[B3LYP-D4/C-PCM with no outer waters] aqueous [FeCl5(H2O)]²⁻, octahedral, sextet: shortest Fe–Cl bond distance = 2.325 angstrom, longest Fe–Cl bond = 2.458 angstrom, Fe–O(H2O) bond length = 2.320 angstrom